DFT (r2SCAN) run on YBi2IrO8 (space group Cmmm) finished: free-carrier plasma frequency = 1.43 eV, v_F,rms = 2.32 ×10⁵ m/s, ρ·λ = 59.7 ×10⁻¹⁶ Ω m², minimum plasma frequency = 1.14 eV, largest principal value of ω_p = 1.70 eV, ρλ product along the best axis = 41.8 ×10⁻¹⁶ Ω m²
DFT (r2SCAN) run on GaPd3Mg6 (space group Cmc2_1) finished: free-carrier plasma frequency = 4.68 eV, v_F,rms = 7.16 ×10⁵ m/s, ρ·λ = 17.1 ×10⁻¹⁶ Ω m², minimum plasma frequency = 4.22 eV, largest principal value of ω_p = 5.07 eV, ρλ product along the best axis = 14.1 ×10⁻¹⁶ Ω m²
DFT (r2SCAN) run on TiLaP2 (space group R-3m) finished: free-carrier plasma frequency = 3.92 eV, v_F,rms = 4.67 ×10⁵ m/s, ρ·λ = 15.7 ×10⁻¹⁶ Ω m², minimum plasma frequency = 3.81 eV, largest principal value of ω_p = 4.13 eV, ρλ product along the best axis = 14.0 ×10⁻¹⁶ Ω m²
DFT (r2SCAN) run on In2Mg (space group C2/m) finished: free-carrier plasma frequency = 8.24 eV, v_F,rms = 12.4 ×10⁵ m/s, ρ·λ = 9.35 ×10⁻¹⁶ Ω m², minimum plasma frequency = 7.36 eV, largest principal value of ω_p = 8.66 eV, ρλ product along the best axis = 8.59 ×10⁻¹⁶ Ω m²
DFT (r2SCAN) run on Sn2Sc6ON (space group Fm-3m) finished: free-carrier plasma frequency = 3.47 eV, v_F,rms = 3.31 ×10⁵ m/s, ρ·λ = 14.3 ×10⁻¹⁶ Ω m²
DFT (r2SCAN) run on Pd3MnLa2As4 (space group P-4m2) finished: free-carrier plasma frequency = 2.83 eV, v_F,rms = 4.00 ×10⁵ m/s, ρ·λ = 28.1 ×10⁻¹⁶ Ω m², minimum plasma frequency = 1.73 eV, largest principal value of ω_p = 3.25 eV, ρλ product along the best axis = 22.3 ×10⁻¹⁶ Ω m²
DFT (r2SCAN) run on Co2SrSi2 (space group Cmcm) finished: free-carrier plasma frequency = 0.48 eV, v_F,rms = 1.73 ×10⁵ m/s, ρ·λ = 412 ×10⁻¹⁶ Ω m², minimum plasma frequency = 0.39 eV, largest principal value of ω_p = 0.58 eV, ρλ product along the best axis = 265 ×10⁻¹⁶ Ω m²
DFT (r2SCAN) run on SnZnAg6 (space group Amm2) finished: free-carrier plasma frequency = 7.21 eV, v_F,rms = 11.5 ×10⁵ m/s, ρ·λ = 11.2 ×10⁻¹⁶ Ω m², minimum plasma frequency = 6.81 eV, largest principal value of ω_p = 7.62 eV, ρλ product along the best axis = 10.2 ×10⁻¹⁶ Ω m²
DFT (r2SCAN) run on YScO2 (space group R-3m) finished: free-carrier plasma frequency = 1.27 eV, v_F,rms = 2.68 ×10⁵ m/s, ρ·λ = 90.1 ×10⁻¹⁶ Ω m², minimum plasma frequency = 0.64 eV, largest principal value of ω_p = 1.50 eV, ρλ product along the best axis = 67.6 ×10⁻¹⁶ Ω m²
DFT (r2SCAN) run on Cu2RhY3 (space group P-3m1) finished: free-carrier plasma frequency = 5.08 eV, v_F,rms = 5.43 ×10⁵ m/s, ρ·λ = 10.9 ×10⁻¹⁶ Ω m², minimum plasma frequency = 4.93 eV, largest principal value of ω_p = 5.16 eV, ρλ product along the best axis = 10.7 ×10⁻¹⁶ Ω m²
DFT (r2SCAN) run on AuAgSr2 (space group Amm2) finished: free-carrier plasma frequency = 4.25 eV, v_F,rms = 5.78 ×10⁵ m/s, ρ·λ = 17.3 ×10⁻¹⁶ Ω m², minimum plasma frequency = 3.71 eV, largest principal value of ω_p = 4.94 eV, ρλ product along the best axis = 13.9 ×10⁻¹⁶ Ω m²
DFT (r2SCAN) run on AlNi6Sc2 (space group P-3m1) finished: free-carrier plasma frequency = 3.68 eV, v_F,rms = 3.57 ×10⁵ m/s, ρ·λ = 13.8 ×10⁻¹⁶ Ω m², minimum plasma frequency = 2.97 eV, largest principal value of ω_p = 4.79 eV, ρλ product along the best axis = 9.19 ×10⁻¹⁶ Ω m²
r²SCAN+rVV10 run on AlPdSrBa (space group R3m) finished: free-carrier plasma frequency = 3.01 eV, v_F,rms = 4.47 ×10⁵ m/s, ρ·λ = 27.2 ×10⁻¹⁶ Ω m², minimum plasma frequency = 2.13 eV, largest principal value of ω_p = 3.37 eV, ρλ product along the best axis = 22.5 ×10⁻¹⁶ Ω m²
DFT (r2SCAN) run on Fe7Zr2 (space group C2/m) finished: free-carrier plasma frequency = 2.98 eV, v_F,rms = 2.84 ×10⁵ m/s, ρ·λ = 18.4 ×10⁻¹⁶ Ω m², minimum plasma frequency = 2.76 eV, largest principal value of ω_p = 3.13 eV, ρλ product along the best axis = 17.0 ×10⁻¹⁶ Ω m²
DFT (r2SCAN) run on Sc8CTe4S3 (space group R-3m) finished: free-carrier plasma frequency = 2.10 eV, v_F,rms = 3.12 ×10⁵ m/s, ρ·λ = 38.1 ×10⁻¹⁶ Ω m², minimum plasma frequency = 1.21 eV, largest principal value of ω_p = 2.42 eV, ρλ product along the best axis = 29.6 ×10⁻¹⁶ Ω m²
r²SCAN+rVV10 run on YGaBr (space group P-3m1) finished: free-carrier plasma frequency = 1.12 eV, v_F,rms = 2.54 ×10⁵ m/s, ρ·λ = 105 ×10⁻¹⁶ Ω m², minimum plasma frequency = 0.57 eV, largest principal value of ω_p = 1.32 eV, ρλ product along the best axis = 78.5 ×10⁻¹⁶ Ω m²
DFT (r2SCAN) run on CuIr3Rh2 (space group C2/c) finished: free-carrier plasma frequency = 3.97 eV, v_F,rms = 2.70 ×10⁵ m/s, ρ·λ = 9.55 ×10⁻¹⁶ Ω m², minimum plasma frequency = 3.28 eV, largest principal value of ω_p = 4.56 eV, ρλ product along the best axis = 7.95 ×10⁻¹⁶ Ω m²
DFT (r2SCAN) run on AuCoZr2 (space group Amm2) finished: free-carrier plasma frequency = 2.52 eV, v_F,rms = 3.41 ×10⁵ m/s, ρ·λ = 28.1 ×10⁻¹⁶ Ω m², minimum plasma frequency = 2.11 eV, largest principal value of ω_p = 2.89 eV, ρλ product along the best axis = 22.7 ×10⁻¹⁶ Ω m²
DFT (r2SCAN) run on CuZrSc (space group C2/m) finished: free-carrier plasma frequency = 3.09 eV, v_F,rms = 2.96 ×10⁵ m/s, ρ·λ = 16.7 ×10⁻¹⁶ Ω m², minimum plasma frequency = 2.44 eV, largest principal value of ω_p = 3.42 eV, ρλ product along the best axis = 14.4 ×10⁻¹⁶ Ω m²
DFT (r2SCAN) run on PtEuSi (space group P2_13) finished: free-carrier plasma frequency = 2.23 eV, v_F,rms = 3.12 ×10⁵ m/s, ρ·λ = 38.3 ×10⁻¹⁶ Ω m², spin polarisation of the current = -46 %
DFT (r2SCAN) run on CaNiGe3 (space group I4mm) finished: free-carrier plasma frequency = 4.69 eV, v_F,rms = 6.74 ×10⁵ m/s, ρ·λ = 16.3 ×10⁻¹⁶ Ω m², minimum plasma frequency = 4.23 eV, largest principal value of ω_p = 4.91 eV, ρλ product along the best axis = 15.5 ×10⁻¹⁶ Ω m²
DFT (r2SCAN) run on ZrTiGe (space group P-62m) finished: free-carrier plasma frequency = 2.60 eV, v_F,rms = 2.93 ×10⁵ m/s, ρ·λ = 22.6 ×10⁻¹⁶ Ω m², minimum plasma frequency = 1.73 eV, largest principal value of ω_p = 3.77 eV, ρλ product along the best axis = 10.5 ×10⁻¹⁶ Ω m²
DFT (r2SCAN) run on Ir3Mn (space group I4/mmm) finished: free-carrier plasma frequency = 4.49 eV, v_F,rms = 3.47 ×10⁵ m/s, ρ·λ = 9.56 ×10⁻¹⁶ Ω m², minimum plasma frequency = 2.85 eV, largest principal value of ω_p = 5.11 eV, ρλ product along the best axis = 7.66 ×10⁻¹⁶ Ω m²
DFT (r2SCAN) run on Cu2HfMg (space group P4/mmm) finished: free-carrier plasma frequency = 5.34 eV, v_F,rms = 6.23 ×10⁵ m/s, ρ·λ = 11.4 ×10⁻¹⁶ Ω m², minimum plasma frequency = 5.32 eV, largest principal value of ω_p = 5.38 eV, ρλ product along the best axis = 11.3 ×10⁻¹⁶ Ω m²
r²SCAN+rVV10 run on SrMnGaP (space group P4/nmm) finished: free-carrier plasma frequency = 4.78 eV, v_F,rms = 6.44 ×10⁵ m/s, ρ·λ = 19.2 ×10⁻¹⁶ Ω m², minimum plasma frequency = 0.67 eV, largest principal value of ω_p = 5.83 eV, ρλ product along the best axis = 13.3 ×10⁻¹⁶ Ω m²
DFT (r2SCAN) run on Pt3BaGeP (space group Cmcm) finished: free-carrier plasma frequency = 3.21 eV, v_F,rms = 4.89 ×10⁵ m/s, ρ·λ = 25.4 ×10⁻¹⁶ Ω m², minimum plasma frequency = 2.47 eV, largest principal value of ω_p = 3.59 eV, ρλ product along the best axis = 21.9 ×10⁻¹⁶ Ω m²
DFT (r2SCAN) run on SnAl3Y2 (space group Pmm2) finished: free-carrier plasma frequency = 3.76 eV, v_F,rms = 5.59 ×10⁵ m/s, ρ·λ = 21.1 ×10⁻¹⁶ Ω m², minimum plasma frequency = 3.10 eV, largest principal value of ω_p = 4.22 eV, ρλ product along the best axis = 17.2 ×10⁻¹⁶ Ω m²
DFT (r2SCAN) run on Mg4Pt5Cu (space group P4/mmm) finished: free-carrier plasma frequency = 6.80 eV, v_F,rms = 10.1 ×10⁵ m/s, ρ·λ = 11.5 ×10⁻¹⁶ Ω m², minimum plasma frequency = 6.65 eV, largest principal value of ω_p = 6.87 eV, ρλ product along the best axis = 10.8 ×10⁻¹⁶ Ω m²
DFT (r2SCAN) run on Mg4Ba2Ge3Si (space group P-4m2) finished: free-carrier plasma frequency = 4.23 eV, v_F,rms = 8.76 ×10⁵ m/s, ρ·λ = 27.3 ×10⁻¹⁶ Ω m², minimum plasma frequency = 0.57 eV, largest principal value of ω_p = 5.16 eV, ρλ product along the best axis = 18.5 ×10⁻¹⁶ Ω m²
DFT (r2SCAN) run on SnMnSb (space group Fmmm) finished: free-carrier plasma frequency = 4.10 eV, v_F,rms = 5.23 ×10⁵ m/s, ρ·λ = 16.8 ×10⁻¹⁶ Ω m², minimum plasma frequency = 3.64 eV, largest principal value of ω_p = 4.48 eV, ρλ product along the best axis = 15.6 ×10⁻¹⁶ Ω m²
DFT (r2SCAN) run on MgFe6P4 (space group P-6m2) finished: free-carrier plasma frequency = 1.50 eV, v_F,rms = 1.60 ×10⁵ m/s, ρ·λ = 38.0 ×10⁻¹⁶ Ω m², minimum plasma frequency = 1.39 eV, largest principal value of ω_p = 1.56 eV, ρλ product along the best axis = 36.3 ×10⁻¹⁶ Ω m²
DFT (r2SCAN) run on GdS (space group Fm-3m) finished: free-carrier plasma frequency = 4.91 eV, v_F,rms = 6.70 ×10⁵ m/s, ρ·λ = 15.0 ×10⁻¹⁶ Ω m²